DFT results

- amorphous W59Mo33Ta8: DFT (r2SCAN) (remark: a learned potential made the glass; some cells are partly ordered; not converged) thermoelectric power at 300 K 2.3 μV K⁻¹